Calculated properties

According to r2SCAN with a full core hole, an O atom (neighbours Ga at 1.82 Å (which has 4 O), Ga at 1.85 Å (4 O), In at 2.30 Å (4 O); 3.62 Å from the defect) at an O vacancy (charge 0; the missing O was bonded to 1 In and 3 Ga; nearest metals Ga at 1.4 Å, In at 2.0 Å, Ga at 2.3 Å, Ga at 2.6 Å and Ga at 3.5 Å) in amorphous mixed oxide of indium, gallium and zinc in the atomic proportions 1:2:1 (remark: such values missed their lab check; a learned potential made the glass) has an O K-edge absorption onset shift relative to the same atom without the defect of -0.41 eV and an O K-edge absorption centroid shift relative to the same atom without the defect of -0.08 eV.

At the r2SCAN ΔSCF on r2SCAN+rVV10 geometries level, a C atom (in CH3; bonded to 3 H, and to Zn of the surface) of reacted AlMe3 (split into C2H6Al (on O) and CH3 (on Zn)) on hydroxylated wurtzite ZnO(0001) (5.6 bridging OH/nm²) (coverage 0.92 per nm²) (remark: not checked against measurements; the slab has an unscreened polarization field; other products may be lower) shows a chemical shift of the carbon 1s binding energy relative to carbon bound to 3 H and Al in vapour-phase trimethylaluminium of -3.05 eV, an initial-state C 1s CLS (ref.: C bonded to 3 H and Al in gas-phase TMA, AlMe3) of -1.30 eV and a final-state (screening) contribution to the C 1s core-level shift relative to C bonded to 3 H and Al in gaseous AlMe3 of -1.75 eV.

According to r2SCAN+rVV10, the band of the antisymmetric Si-C stretch of CH3 bonded to Si (mixed with the rock of CH3 bonded to Si; 2 modes per cell) at the reacting site after the step Si-H* + SiMe3(NMe2) → Si-SiMe3* + HNMe2 on H–Si(110) (one Si–H bond per surface Si) (1.3 nm² cell) (remark: the product may have lower forms) has a mean bond length ⟨r⟩ of the stretching bonds of 1.874 Å, a Cartesian spring constant between the bonded atoms along the internuclear axis of 13.9 eV/Å² and a proportion of the band due to the named motion of 58 %.

According to r2SCAN ΔSCF, an O atom (neighbours Ga at 1.77 Å (which has 4 O), Ga at 1.78 Å (4 O); 2.34 Å from the defect) at interstitial H (charge -1; as H on metal; nearest metals In at 1.7 Å, Ga at 2.3 Å, Ga at 2.7 Å, Ga at 2.9 Å and Ga at 3.0 Å) in amorphous ternary oxide containing indium and gallium in a mole ratio of 1 to 5 (remark: not checked against measurements; a learned potential made the glass; usually not the lowest form at this charge; includes a lasting rearrangement of the glass; without the cell's charged background, about 0.2 eV higher per unit of positive charge) has an O 1s core-level shift (CLS) from the mean O binding energy in the pristine film of -1.09 eV.

According to r2SCAN on HSE06 geometries, La on Al's site next to Zn on Al's site in alpha-Al2O3 (R-3c) (charge 0, spin 1/2, about C1 symmetry, nucleus: O with 3 Al at 1.85 to 1.97 Å, with the most spin) has an electric quadrupole interaction constant eQV_zz/h of O-17 of -7.12 MHz and a N↑ − N↓ in the atom's Voronoi cell of 0.496 electrons.

At the B3LYP-D4/C-PCM with no outer waters level, aqueous [TaO(HPO4)(OH)3(H2O)]²⁻ (distorted octahedral, singlet, ligand bound by 1 phosphoryl O, protonated at phosphoryl O; ligand, in any protonation state: phosphate) shows a harmonic wavenumber of the highest-frequency mode of 3828 cm-1.

At the HSE06 level, Ni substituting for Y in cubic O<sub>3</sub>Y<sub>2</sub> (charge 0, spin 1/2, on the Y site with 6 O at a mean 2.28 Å, about Ci symmetry, nucleus: Y with 6 O at 2.24 to 2.34 Å, 3.4 Å from the atom with the most spin, mean of 2 alike) (remark: hardly checked against measurements for such a metal; the isotropic part lacks core polarization) shows an A<sub>iso</sub>(⁸⁹Y) of -1.03 MHz and an Y-89 axial HFCC b (A∥ = a<sub>iso</sub> + 2b) of 0.18 MHz.

At the HISS level, Cl on O's site in amorphous Ga-Zn oxide (Ga:Zn = 1:5) (at an O site originally bonded to Ga at 1.80 Å, Ga at 1.82 Å, Zn at 1.96 Å) (remark: a learned potential made the glass; not checked against measurements; one site in one model; one of its charges may have a lower form; the ion has left its site, so it's more like an interstitial near a neutral vacancy; includes a lasting rearrangement of the glass) shows a charge-state transition level (+1/−1) under the CBM of -0.18 eV.

At the r2SCAN level, an extra F atom in amorphous Ta50C25N25 (in one cell, at the highest saddle of the easiest endless path, with nearby atoms Ta 2.03, Ta 2.11, Ta 2.18 Å away) (remark: a learned potential made the glass; no mode is imaginary here, as the unstable one also moves the host) shows a lowest of the three F vibrational frequencies with host atoms fixed of 227 cm-1, a F vibrational frequency (host atoms fixed, middle of three modes) of 349 cm-1 and a ν<sub>max</sub> of the three F modes (host fixed) of 596 cm-1.

At the HSE06 level, missing O atom near the interface of a SiO<sub>2</sub> film on Si(110) (2.6 Å into the amorphous SiO2 from interface 2, at a site bonded to 2 Si) (remark: one site in one model; one charge is only metastable; the carrier is trapped on other atoms nearby; its rebonding leaves an atom further out short of a bond; this method missed its lab check) shows a (+1/0) charge transition level above the Si VBM of -1.06 eV, a depth of the (+1/0) transition level below the Si conduction band edge of 2.18 eV, a +1/0 CTL referenced to the VBM of amorphous SiO<sub>2</sub> of 2.54 eV and an E<sub>CBM</sub>(a-SiO<sub>2</sub>) − ε(+1/0) of 4.93 eV.

According to PBEsol, Zr migration by the interstitial mechanism in 3C-SiC (F-43m) (path: the lowest for long-range travel, charge +2) (remark: a change of spin could lower the barrier; not checked against measurements) has an activation energy for migration of 1.71 eV.

According to HISS, an extra carbon atom in an interstitial position near the Al<sub>2</sub>O<sub>3</sub>/SiC(0001) boundary (4H polytype) (1.1 Å into the amorphous Al2O3 from interface 1, the Si face, (0001), of 4H-SiC against Al2O3, bonded to 1 Al + 2 O at charge +2, bonded to 3 Al + 1 O at charge -2, Fermi level at the VBM of 4H-SiC, against graphite) (remark: one site in one model; its depth differs with its charge; not checked against measurements) has an E<sub>f</sub> (q = -1) of 7.13 eV.

According to HSE06, an O monovacancy close to the am-SiO<sub>2</sub>/beta-Ga<sub>2</sub>O<sub>3</sub>(-201) heterointerface (4.2 Å into the amorphous SiO2 from interface 2, at a site bonded to 2 Si) (remark: one site in one model; this method missed its lab check; includes rebonding) has a configuration coordinate displacement ΔQ for the +1/0 transition of 14.9 amu^½ Å.

According to LAK on r2SCAN geometries, an O atom (bonded to 3 Ga; 2.79 Å from the defect) (the lower in coupling of 2 such) at an O vacancy holding one H (charge +1; as H on metal; the missing O was bonded to 3 Ga; nearest metals Ga at 1.7 Å, Ga at 2.3 Å, Ga at 2.5 Å, Ga at 2.9 Å and Ga at 3.3 Å) in amorphous ternary oxide containing gallium and zinc in a mole ratio of 5 to 1 (remark: such values missed their lab check; a learned potential made the glass) has a ¹⁷O quadrupole coupling C_Q (eQV_zz/h) of 4.98 MHz.

According to RPBE on rescaled PBEsol geometries, the Mn impurity on the (111) surface of cubic Rh (Fm-3m) (unreconstructed, with the B step (close-packed, with a triangular microfacet), on the vicinal (332) surface with terraces 12.3 Å wide, one Mn per 8.0 Å of step) (remark: the same calculation in r2SCAN+rVV10 missed its lab check) has an E<sub>terrace</sub> − E<sub>step</sub> (total energies at the most stable site of each kind, positive if the step is preferred) of 0.14 eV, a step energy change Δβ per unit length (Mn moved from terrace to step) of -17 meV/Å, a dilute-limit Boltzmann estimate of log10(best step site occupancy/best terrace site occupancy) at 25 °C of 2.4, a dilute-limit Boltzmann estimate of log10(best step site occupancy/best terrace site occupancy) at 200 °C of 1.5 and a dilute-limit Boltzmann estimate of log10(best step site occupancy/best terrace site occupancy) at 400 °C of 1.1.

According to ωB97M-V/SMD//B3LYP-D4 with 12 explicit outer waters plus a DLPNO-CCSD(T) correction found without them, the aqueous-phase deprotonation reaction [Pt(C<sub>2</sub>H<sub>7</sub>NO)(H<sub>2</sub>O)<sub>2</sub>]²⁺ → [Pt(C<sub>2</sub>H<sub>6</sub>NO)(H<sub>2</sub>O)<sub>2</sub>]⁺ + H⁺ (ligand, in any protonation state: ethanolamine) (remark: the same calculation in ωB97M-V/SMD missed its lab check; the method's mean absolute error on like measurements is 1.9 log units) has an acid ionization constant (pK_a) at 25 °C of 1.6.

According to a mean-field microkinetic model on rev-vdW-DF2 (worse than guessing on published processes), thermal Ni ALD on Ni(111) with Ni(iPr-dad)2 as the precursor and N<sub>2</sub>O as the co-reactant (doses: 10 Pa for 2 s then 100 Pa for 10 s, with 5 s purges, iPr-dad: 1,4-diisopropyl-1,4-diazabutadiene) (remark: this model missed its lab check; may miss an oxide, with no Hubbard U; the model has no sink for the precursor's carbon, so any that stays limits growth; no growth of Ni, with solid C favoured; that may be false, as this functional puts deposition too far uphill) has a net areal density of Ni atoms added per cycle at 100 °C of 0.00 atoms/nm² and a net areal density of Ni atoms added per cycle at 200 °C of 0.018 atoms/nm².

At the HSE06 on r2SCAN geometries level, an O atom (bonded to 2 In, 1 Ga and 1 Zn at 1.93 to 2.34 Å) in amorphous mixed oxide of indium, gallium and zinc in the atomic proportions 3:1:1 (defect-free, quenched sample 7) (remark: such values missed their lab check; a learned potential made the glass) shows a ¹⁷O quadrupole coupling C_Q (eQV_zz/h) of 2.48 MHz.

At the rev-vdW-DF2 level, SiH2I2 adsorbed on Ni-terminated δ-Ni2Si(100) (axes b < a < c) precovered with 22.9 Ni per nm² (1.05 nm² cell) (remark: this method missed its lab check on clean surfaces; it may split as it lands; an adsorbate has partly split; an adsorbed state may be short-lived; it binds differently on the clean surface) shows a change in adsorption energy relative to the clean surface (positive = weaker binding) of 1.03 eV.

At the HSE06 on r2SCAN+rVV10 geometries level, a Pca2_1 ZrO<sub>2</sub> (011) slab in vacuum (8 cation layers) (polar axis c, at -3% biaxial strain, bare) (remark: not checked against measurements; includes the effect of the field from its faces' net charge; it may have no barrier to the lower form; only metastable) shows a slab excess energy over the equally strained bulk, divided by the combined area of both faces of 1.892 J m⁻² and a total energy minus that of the strain-free bulk P21/c structure of 655.2 meV per cation.

At the HSE06 on r2SCAN geometries level, an H atom (of a hydroxyl; nearest O at 0.991 and 1.68 Å; its O has Ga at 1.86 Å (which has 4 O), Ga at 1.91 Å (5 O)) at interstitial H (charge -1; as a hydroxyl; nearest metals Ga at 2.5 Å, Ga at 2.5 Å, Ga at 2.7 Å, Ga at 3.2 Å and Ga at 3.2 Å) in Ga<sub>2</sub>O<sub>3</sub> in the amorphous phase (remark: such values missed their lab check, which had only other elements; a learned potential made the glass; metals trap two of the electrons) shows a ²H quadrupole coupling constant C_Q of 0.211 MHz and a η<sub>Q</sub> of 0.10.

According to PBEsol on rescaled r2SCAN geometries, a freestanding 0.69-nm-thick (100)-oriented thin film of cubic Al<sub>2</sub>Sc (Fd-3m) (7 atomic layers, both faces Al-terminated) (remark: this method missed its lab check on elements' work functions; the relaxation wasn't fully converged) has a work function of 4.28 eV.

According to r2SCAN, Sb-site-doped AlSb (F-43m) with 2.7×10²⁰ Ge atoms per cm³ (1.56% of that sublattice) (periodic array of neutral dopants, at the undoped r2SCAN+rVV10 lattice, no spin-orbit coupling) (remark: not checked against measurements) has a distance of the Fermi level below the top of the valence band when as many holes are added to the undoped host's rigid bands of 0.110 eV and a Fermi-level density of states N(E<sub>F</sub>) for the same number of holes in rigid host bands of 3.7e+21 per eV per cm³.

According to RPBE//rev-vdW-DF2, the reaction Ni(EtCp)2(g) + 2 SiH3CH3(g) → NiSi2(s) + 2 cyclo[C(CHCH3)CHCHCHCH](g) + 3 H2(g) + 2 CH4(g) (remark: this method missed its lab check, putting depositions too far uphill) has a reaction energy (electronic) of -0.54 eV, a reaction free energy ΔG(T = 200 °C, p<sub>i</sub> = 1 bar for each gas) of -3.09 eV, a reaction free energy ΔG(T = 300 °C, p<sub>i</sub> = 1 bar for each gas) of -3.56 eV and a reaction free energy ΔG(T = 400 °C, p<sub>i</sub> = 1 bar for each gas) of -4.03 eV.